Calculated properties

r2SCAN gives Mg$_3$Au$_4$Zn$_2$ (space group C2/m) a C$_{44}$ of 40.1 GPa, a C$_{55}$ of 23.7 GPa, a C$_{66}$ of 57.5 GPa, a C$_{15}$ of -3.6 GPa, a C$_{25}$ of -12.7 GPa and a C$_{35}$ of -15.2 GPa.